Computed values

formula; space group; system; theory; remark; result
TaNb2HfO8; Pmmm; -; r2SCAN; -; DOS near EF (about ±0.4 eV) 0.415 states/eV per atom
GaAl2Te3; C2/m, monoclinic; Si replacing Al (next to 1 Al and 3 Te), 1 of 12 replaced; r2SCAN+D3(BJ); -; "lattice parameter a 17.99 Å; unit cell dimension b 4.056 Å; c 10.64 Å; ⟨dNN⟩ (dopant site, 4-fold coordination) 2.560 Å; relative change in volume per atom -0.926 %"
(100) Co3Ni8 surface; C2/m, monoclinic; slab thickness = 7.5 Å; HSE06; doubtful; E_vac − EF 4.03 eV
ZrNiBi; F-43m; Fe substituting for Ni, 1 in 8; SevenNet-l3i5 (machine-learned potential); -; substitutional energy 0.13 eV
NbCr2; I41/amd, tetragonal; -; BEEF-vdW; -; DOS near EF (about ±0.4 eV) 1.153 states/eV per atom
ordered Mg0.25Hg0.75Te; Pmn21, orthorhombic; neutral vacancy on the Te sublattice (site 1 of 3), cell size N_atoms = 32; evGW0@PBEsol; -; "computed widest gap in the density of states around EF 1.045 eV; computed ε(lowest unoccupied) − ε(highest occupied) 1.045 eV"
(11-20) Cs2Rb2HgBi2 surface; R-3m, rhombohedral; slab thickness = 6.4 Å; HSE06; -; computed minimum direct energy gap 0.869 eV
ordered Ta0.8125Nb0.1875; Amm2, orthorhombic; -; N12; -; DOS near EF (about ±0.4 eV) 1.330 states/eV per atom
PdCu4; C2/m; Ni substituting for Pd, 1 in 6; MACE-MPA-0 (machine-learned potential); -; substitutional energy 0.48 eV
WMoS3Se; -; sheet; r2SCAN; doubtful; ionization potential (IP) 6.05 eV
LaNi3Zn2; Cmcm; (110) surface, 12.2 Å film; PBEsol; -; E_vac − EF 3.65 eV
B20 PtAl; P213, cubic; Pd replacing Al, 1 of 16 replaced; r2SCAN; -; DOS near EF (about ±0.4 eV) 0.313 states/eV per atom
MoAs2; C2/m, monoclinic; Ca replacing Mo, 25% Ca-doped; r2SCAN; -; DOS near EF (about ±0.4 eV) 0.288 states/eV per atom
InGa3Al2N6; Pmm2, orthorhombic; O replacing N (site 2 of 4), 1 of 12 replaced; PBEsol; -; "computed widest gap in the density of states around EF 0.992 eV; computed ε(lowest unoccupied) − ε(highest occupied) 0.000 eV"
PuOsB4; Cmmm, orthorhombic; Ru replacing Os, 1 of 4 replaced; HSE03; not the ground state; "DOS near EF (about ±0.4 eV) 0.149 states/eV per atom; spin polarization ratio near the Fermi energy 27.29 %; total magnetic moment per cell 20.01 Bohr magnetons; largest local spin magnetic moment μ_spin 4.411 Bohr magnetons"
TaW3S7Te; P1; neutral S vacancy (site 4 of 7), 24-atom cell; vdW-DF3-opt2; -; DOS near EF (about ±0.4 eV) 0.194 states/eV per atom
rock-salt PbSe; Fm-3m; Gd substituting for Pb, 1 in 16; HISS; doubtful; largest local spin magnetic moment μ_spin 7.046 Bohr magnetons
SrBi2O4; C2/m, monoclinic; Cd replacing Bi (site 1 of 2), 1 of 8 replaced; DD-RSH-CAM; doubtful; computed widest gap in the density of states around EF 3.180 eV
Pd12CuSn3; P4/mmm, tetragonal; -; vdW-DF3-opt2; -; DOS near EF (about ±0.4 eV) 0.712 states/eV per atom
L12 Fe3Pt; Pm-3m; W substituting for Pt, 1 in 8; rMS-RPBEl; doubtful: it includes the strain energy of another functional's geometry; substitutional energy 2.05 eV
Ir7Rh; Fm-3m; Pt substituting for Ir (next to 10 Ir and 2 Rh), 1 in 28; PBEsol; -; substitutional energy 0.10 eV
CuAl6; I4/mmm, tetragonal; Co replacing Cu, 1 of 5 replaced; PBEsol; -; substitutional energy -0.88 eV
lithium azide (LiN3); C2/m; (010) surface, 9.9 Å film; HISS; -; computed band-gap energy 5.79 eV
Cs2PdS2; Immm, orthorhombic; P replacing S, 1 of 14 replaced; r2SCAN+D3(BJ)-ATM; -; "total magnetic moment per cell 1 Bohr magnetons; largest local spin magnetic moment μ_spin 0.329 Bohr magnetons"